formula; case; theory; remark; initial mean ICOHP of intact Pt–Pt backbonds, surface Pt later bonded to 2 added O [eV]; avg. ICOHP (Pt–Pt back bonds, intact), after modification, surface Pt bound to 2 added O [eV]
initially bare Pt(111), after adsorbing 11.2 O per nm²; 0.80 nm² cell; r2SCAN+rVV10; "a rebuilt layer, which a real surface needn't reach; from a provisional projection; r2SCAN+rVV10's magnetism here may be an artefact"; -1.08; -0.86